{"formula": "Ag₇AuAlGeSb", "sg": "Cm", "xc": "r²SCAN", "mass per unit volume [g cm⁻³]": 9.889, "average distance from each atom to its closest neighbor [Å]": 2.815, "lattice parameter a [Å]": 14.90, "b-axis lattice constant [Å]": 4.115, "lattice constant c [Å]": 6.702, "lattice parameter β (conventional cell) [deg]": 106.6}
{"formula": "SrPt₄B", "sg": "P6/mmm", "xc": "HSE06", "DOS near E_F (about ±0.4 eV) [states/eV per atom]": 0.376}
{"formula": "Ba₃Zr₂O₆", "sg": "I4/mmm", "case": "Oᵢ (q = 0), 33-site supercell, all Δμ = 0 relative to the elemental phases", "xc": "MACE-MPA-0 (machine-learned potential)", "E_f [eV]": -4.08}
{"formula": "YMnGeO5", "sg": "P-1", "case": "neutral Mn vacancy (site 1 of 2), 32-atom cell", "xc": "r²SCAN", "average outward displacement of the defect's nearest neighbors [Å]": 0.152, "maximum displacement of a host atom from its unrelaxed position [Å]": 0.356}
{"formula": "Co₃NiSi₂", "sg": "Pmn2₁", "case": "Co_Si (q = 0) (next to 7 Co and 3 Ni), 24-atom host supercell", "xc": "GGA-PBEsol", "DOS near E_F (about ±0.4 eV) [states/eV per atom]": 0.866, "spin polarization near E_F [%]": -29.40, "net spin magnetic moment per cell [μB]": 10.47, "maximum site-projected spin moment [μB]": 1.874}
{"formula": "La₂Y₃LuO₉", "sg": "P3m1", "case": "Vac_Y (q = 0) (site 2 of 3), 45-site supercell, all Δμ = 0 relative to the elemental phases", "xc": "MACE-MPA-0 (machine-learned potential)", "E_f [eV]": 10.46}
{"formula": "TaNb3Co8Ga4", "sg": "Pm-3m", "xc": "WC", "DOS near E_F (about ±0.4 eV) [states/eV per atom]": 0.491, "spin polarization near E_F [%]": 10.48, "maximum site-projected spin moment [μB]": 0.971, "magnetocrystalline anisotropy per atom (positive favours an easy axis over an easy plane) [meV/atom]": 0.000, "volumetric magnetocrystalline anisotropy K_mc (positive for easy axis, negative for easy plane) [MJ/m³]": 0.000, "orbital magnetic moment μ_L of the most magnetic species [μB]": 0.044}
{"formula": "AuBS2", "sg": "P21", "xc": "TASK", "electron effective mass [mₑ]": 0.59}
{"formula": "LaCoZn", "sg": "P-62m", "case": "(10-10) surface, 18.2 Å thick layer", "xc": "r2SCAN+rVV10", "surface energy γ [J/m²]": 1.34}
{"formula": "GdNbO4", "sg": "C2/c", "case": "Ta substituting for Nb, 1 in 4", "xc": "GGA-PBEsol", "lattice parameter a [Å]": 7.033, "b-axis lattice constant [Å]": 11.02, "lattice constant c [Å]": 5.077, "mean distance between the dopant and its 4 nearest neighbours [Å]": 1.901, "relative variation of the volume per atom [%]": -0.038}
{"formula": "La₂Zn₆Ge₃", "sg": "P-62m", "case": "Al_Zn (7-fold site), 1-in-18 replacement", "xc": "GGA-PBEsol", "DOS near E_F (about ±0.4 eV) [states/eV per atom]": 0.221}
{"formula": "Ga₃Al₁₀Zn₂P₆As₉", "sg": "Cm", "case": "far configuration", "xc": "r²SCAN", "remark": "doubtful", "energy change ΔE on forming the pair from isolated defects [eV]": 0.004}